Computed values

r2SCAN gives a Zn atom (bonded to 4 O; 3.20 Å from the defect) at an O vacancy (charge +2; the missing O was bonded to 1 In, 1 Ga and 1 Zn; nearest metals In at 2.2 Å, Zn at 2.7 Å, Ga at 2.8 Å, Zn at 3.0 Å and Zn at 3.2 Å) in amorphous InGaZnO4 of low density (5.24 g/cm³) (remark: not checked against measurements; a learned potential made the glass; without the cell's charged background, about 0.2 eV higher per unit of positive charge; with the core hole its sign may differ) an initial-state Zn 1s core-level binding energy shift relative to the Zn average in the defect-free film of -0.14 eV and an initial-state zinc 1s core-electron binding energy minus that of the same atom without the defect of 0.01 eV.